Calculated properties

compound  system  theory  remark  core-level O 1s binding energy (from the vacuum level of the adsorbate-free surface, calibrated to one measured line) [eV]  core-level O 1s binding-energy shift (relative to the substrate's own line) [eV]
dehydrated amorphous SiO₂ with strained, exposed Si sites and 1.4 free OH/nm²  surface O atom (bonded to 2 Si, and to Hf of the adsorbate; 0.6 Å below the adsorbate-free surface's top heavy atom) beside intact adsorbed HfCp(NMe2)3, coverage 0.69 × 10¹⁴ cm⁻²  PBEsol ΔSCF on r2SCAN+rVV10 geometries  its lab check passed, but had no case like this; one small patch, and a learned potential made the glass; the surface is metastable, as it has a lower form; partly dissociated, with a bond stretched by over 18%  537.11  -1.07
amorphous Al2O3 with 7.2 OH per nm²  surface O atom (bonded to 3 Al; accepting an H bond from O; 2.9 Å below the adsorbate-free surface's top heavy atom) beside intact adsorbed SiH2, coverage 0.90 per nm²  HSE06 ΔSCF on r2SCAN+rVV10 geometries  its lab check passed, but had no case like this; one small patch, and a learned potential made the glass; the surface is metastable, as it has a lower form; at best metastable, as a reacted form is lower; a bond of the surface opens  535.93  -0.06
hydroxylated monoclinic HfO2(-111), with 2.3 terminal OH and 2.3 bridging OH per nm²  O atom (in Br2HHfO; bonded to H and Hf) of the adsorbed product of the step O-HfBr3* + H2O → O-HfBr2(OH)* + HBr (earlier: HfBr4 binds at O-H and loses Br as HBr), coverage 0.76 per nm²  HSE06 ΔSCF on r2SCAN+rVV10 geometries  its lab check passed, but had no case like this; the product may have lower forms  536.60  1.41